Computed values

With r2SCAN+rVV10, we obtain for an F atom (in CF; bonded to C) of reacted CF2 (split into CF (on Al and O) and F (on Al)) on bare α-Al2O3(0001) (coverage 0.73 per nm²) (remark: other products may be lower) a F–C bond length of 1.31 Å and a height h above the top non-H atom of the adsorbate-free slab of 2.4 Å.